Computed values

* Mn2Pd9Tl (space group P4/mmm): r2SCAN meta-GGA heat of formation -0.31 eV/atom
* triclinic Li₁₂Mo₅O₁₇ (space group P1̄): r2SCAN meta-GGA heat of formation -2.20 eV/atom
* Ag8In7TcTe8Se8 (space group C2): HSEsol heat of formation -0.36 eV/atom
* Ta2Ni7 (space group C2/m): r2SCAN meta-GGA heat of formation -0.28 eV/atom
* monoclinic Ag₂HgSe₂ (space group C2/m): r2SCAN meta-GGA heat of formation -0.18 eV/atom
* Ca2BeN2 (space group I4/mmm): r2SCAN meta-GGA heat of formation -1.15 eV/atom
* VO(AsO4) (space group P4/n): r2SCAN+U heat of formation -1.82 eV/atom
* cubic ScZr₃ (space group Pm3̄m): r2SCAN meta-GGA heat of formation 0.06 eV/atom
* triclinic BiCaO₆SmSr (space group P1̄): r2SCAN+rVV10 heat of formation -2.67 eV/atom
* W7Mo (space group Im-3m): r2SCAN meta-GGA heat of formation 0.01 eV/atom
* orthorhombic Cu₂GeSeTe₂ (space group Imm2): r2SCAN+rVV10 heat of formation -0.14 eV/atom
* monoclinic AlO₄Ru (space group P2₁/c): r2SCAN meta-GGA heat of formation -1.98 eV/atom
* cubic Nb₆PdRu (space group Pm3̄): r2SCAN meta-GGA heat of formation -0.20 eV/atom
* orthorhombic Ba₂CuO₃ (space group Immm): r2SCAN meta-GGA heat of formation -2.19 eV/atom
* orthorhombic BaS₄SiSr (space group Pnma): r2SCAN meta-GGA heat of formation -1.84 eV/atom
* orthorhombic Li₂NiO₂: r2SCAN meta-GGA heat of formation -1.68 eV/atom